First-principles data

1. B4PAs2Sb (Pmm2, no. 25): PBEsol formation energy 0.04 eV/atom